Simulation summary

Within hybrid DFT (HSE06), monoclinic Hf3Fe2Si4 [C2/m] is found to have a calculated E_gap of 0.00 eV.
Within r2SCAN+D3(BJ), rhombohedral Ga2Zn2LaCa2(11-20) [R-3m] (8.8 Å thick film) (remark: doubtful: it includes the strain energy of another functional's geometry) is found to have a γ_surf of 1.17 J/m^2.